First-principles data

r²SCAN+rVV10 gives As1 Cr1 S3 (Pnma) an average phonon frequency of the Cr atoms of 234 cm^-1, an average phonon frequency of the As atoms of 149 cm^-1 and an average phonon frequency of the S atoms of 261 cm^-1.
r²SCAN+U predicts that Fe2 O4 Sr1 (P2₁/m) (at 600 K) has a phonon thermal conductivity in the a direction inside one 100 nm grain of 3.5 W/mK, a grain-interior phonon thermal conductivity parallel to b at 100 nm grain size of 3.2 W/mK and a κ_L along c in a single 100 nm grain of 2.0 W/mK.